DFT results

Calculations on a two-dimensional crystal of MnPS2Se with PBEsol (remark: not the ground state; doubtful: the cell and its end members may not have kept one structure) yield an energy of mixing from MnPSe3 and MnPS3 as such sheets of 4.768 meV/atom.